Simulation summary

At the level of a mean-field microkinetic model on rev-vdW-DF2 (worse than guessing on published processes), thermal Ir ALD on Ir(100) (Ir(hfac)(CO)2/purge/H2O/purge) (doses: 10 Pa for 2 s then 100 Pa for 10 s, with 5 s purges, hfac: hexafluoroacetylacetonate) (remark: this model missed its lab check; the model has no sink for the precursor's carbon, so any that stays limits growth; self-limited growth) shows a net GPC (Ir, 200 °C) of 2.3 atoms/nm², a net GPC (Ir, 300 °C) of 2.4 atoms/nm² and a net GPC (Ir, 400 °C) of 2.5 atoms/nm².